Simulation summary

According to HSE06 ΔSCF on r2SCAN geometries, the Mg_Al–Zr_Al complex in aluminum nitride (charge 0, atom: Mg with 4 N at 1.99 to 2.07 Å, part of the defect) (remark: such values missed their lab check, which had only other elements; the frozen core may make Mg's shifts 10 to 20% too large) has a Mg 2p XPS chemical shift vs. Mg on the Al site (q = -1) of 0.60 eV.
At the PBEsol on r2SCAN geometries level, Os solute in hafnium carbide (No. 225) (rich limits from the elemental reference phases or the onset of spontaneous vacancy formation, neglecting secondary compound phases) (remark: not checked against measurements) shows a Hf-rich equilibrium activation enthalpy of interstitial diffusion, with its most stable site as the zero of energy of 7.08 eV and a C-rich equilibrium activation enthalpy of interstitial diffusion, with its most stable site as the zero of energy of 8.30 eV.
According to RPBE//rev-vdW-DF2, Si₂H₆* dissociation into SiH₃SiH₂* and H* on the Si-terminated (112) surface of tetragonal WSi₂ with 16.9 preadsorbed F atoms per nm² (slab area 1.24 × 10⁻¹⁴ cm² per cell) (remark: the surface itself rearranges; the layer rearranges into a lower form than its reference; the layer has a lower arrangement that the search missed; counts from the reactant's rearranged layer; the top may be too high, as its layer is in a higher form than the reactant's; may include a further rebuilding of the surface) has a reverse E_a relative to isolated adsorbed products of 1.02 eV.
According to PBEsol at r2SCAN's lattice, the P_Si–Nᵢ complex in 4H-silicon carbide (4H polytype, charge +1, C1 symmetry, local vibrational mode: the 2nd highest of 4, mainly a stretch of C-P) has a mode frequency (harmonic) of 1006 1/cm.
According to r2SCAN+rVV10, zinc-blende-type GaN alloyed with Zn and W at cation fractions of 12.5% and 4.17%, respectively (fully relaxed, single Ga₄₀Zn₆W₂N₄₈ SQS) (remark: not checked against measurements) has an energy difference from the wurtzite phase, E − E_wurtzite of 4.4 meV per formula unit.
At the r2SCAN+rVV10 level, perovskite SrZrO3 with 1 Ca for Zr and 1 O vacancy in 8 formula units (lowest arrangement found, stress-free, space group P1) (remark: not checked against measurements) shows an ECoN(Zr) of 5.8, a Δr_max(Zr) from the ideal site of 0.20 Å, a mean Ca–X distance (X = bonded atom) of 2.211 Å, a shortest nearest-neighbour bond length at Ca sites of 2.179 Å, an ECoN(Ca) of 5 and a Δr_max(Ca) from the ideal site of 0.02 Å.
According to RPBE, Iᵢ in nickel (No. 225) (ferromagnetic, most stable site, I takes a site of Ni and pushes that atom out, I next to 12 Ni, host Ni displaced off the lattice sites) has a partial charge on iodine from Bader analysis of -0.03 e, a volume of the I atom's Bader basin of 18.0 Å³, a magnetic moment on the I atom of 0.03 Bohr magnetons and a net magnetic moment change vs. the perfect lattice of -3.1 Bohr magnetons.
At the HSE06-D3//r2SCAN+rVV10 level, Me3In on the clean (110) face of InAs (coverage 0.64 per nm², reacted: split into InC2H6 (on As) and CH3 (on In), 1 In-C bond opened) (remark: the same calculation in r2SCAN+rVV10 missed its lab check; other products may be lower) shows a reactive adsorption energy from the gas (negative if exothermic) of -1.73 eV.
According to r2SCAN+rVV10, the reaction AsH* → As* + H* (decomposition of an adsorbed fragment; the group's H moves to a surface Ge atom that is two bonds from its site) bridging the two atoms of one dimer (Ge and Ge) on otherwise clean Si(001)-2×1, with its top layer of Ge (2.36 nm² cell) (remark: this method missed its lab check on barriers; the path was followed in a higher electronic state) has an energy barrier of 0.97 eV and an E_a,rev of 0.71 eV.
According to HISS, the S_O–Zr_Si complex in alpha-quartz silica (spin magnetic moments of 1 and 0 μB in charge states -1 and -2, respectively) (remark: it has rearranged away from the named sites; a lower electronic state was found; one vibration describes it poorly; such values missed their lab check) has a Huang–Rhys factor in charge state -1, starting from the geometry of charge state -2 of 110, a ħΩ (charge -1, -1/-2 configuration coordinate) of 20 meV, a Huang–Rhys factor in charge state -2, starting from the geometry of charge state -1 of 80, a ħΩ (charge -2, -1/-2 configuration coordinate) of 27 meV and a spectral width of the emission at T = 0 K (h⁺ capture, initial q = -2) of 0.61 eV.
At the PBEsol with a finer k-mesh on r2SCAN+rVV10 geometries level, a tetragonal PbZr₀.₅Ti₀.₅O₃(001) thin film (space group P4mm) with aluminum (001) top and bottom electrodes shorted together (16 cation planes thick, ending in (Zr,Ti)O2 below and PbO above, ordered alloy, fcc Al strained to fit the film, abrupt single-domain model, at the top electrode) (remark: the same calculation in r2SCAN+rVV10 missed its lab check; an electrode reconstructed; carriers spilled into the film in r2SCAN+rVV10, so barriers and fields reflect a pinned band edge, not the interface; includes any change in the interface's bonding) shows a change in electron barrier height on polarisation reversal (pointing away from the electrode minus towards it) of 0.31 eV.
According to r2SCAN ΔSCF on r2SCAN+rVV10 geometries, an N atom (in C6H18N3Zr; bonded to 2 C and Zr, and to Ti of the surface; one of 2 alike) of the adsorbed product of the step O-H* + Zr(NMe2)4 → O-Zr(NMe2)3* + HNMe2 on anatase TiO₂(001) hydroxylated to 4.7 terminal OH groups/nm² (at a coverage of 0.78/nm²) (remark: not checked against measurements; the real surface's full reconstruction is left out; the product may have lower forms) has a N 1s core-level shift relative to N bonded to 2 C and Zr in gas-phase Zr(NMe2)4 of 0.60 eV, a N 1s initial-state CLS (vs. N bonded to 2 C and Zr in gas-phase TDMAZr) of 1.98 eV and a ΔE_FS(N 1s) relative to N bonded to 2 C and Zr in gaseous Zr(NMe2)4 of -1.38 eV.
According to r2SCAN-D4//ωB97X-D3(BJ), the gas-phase ligand transfer Cu(acac)2 + SiCl₄ -> Cu(acac)Cl + SiCl₃OC(CH₃)(CHC(CH₃)(O)) (acac: acetylacetonate) (remark: not checked against measurements) has a relative enthalpy of the transition state at 298 K, doublet path, step 1/2, versus separated reactants of 48.3 kJ/mol.
At the r2SCAN level, interstitial H near the interface of orthorhombic HfO2(100) on amorphous SiO2 (0.9 Å into the amorphous SiO2 from interface 1, bonded to 1 O at charge +1, bonded to 1 Si at charge -1) (remark: one site in one model; the same calculation in HSE06 missed its lab check) shows a Fermi energy, from the orthorhombic HfO₂ VBM, at which charge states +1 and -1 are equally stable of 3.13 eV.
According to rev-vdW-DF2, HCO on Al-terminated D0₂₃-ZrAl₃(110) has a d_min(C–Al), adsorbate C to surface Al of 1.95 Å, a d_min(C–Zr), adsorbate C to surface Zr of 2.48 Å, a d_min(O–Al), adsorbate O to surface Al of 1.86 Å, a d_min(O–Zr), adsorbate O to surface Zr of 2.37 Å, a C–H bond distance in the adsorbate of 1.10 Å and a C–O bond distance in the adsorbate of 1.38 Å.
At the r2SCAN level, vacant Ga site near the interface of pseudomorphic Al₀.₂₅Ga₀.₇₅N on GaN(0001) (1.6 Å into the Al0.25Ga0.75N from interface 1, the Ga face, (0001), of GaN against Al0.25Ga0.75N, at a site bonded to 4 N, Fermi level at the VBM of GaN, against α-Ga) (remark: one site in one model; a broken-symmetry spin state; not checked against measurements) shows a formation energy, charge state +1 of 7.40 eV.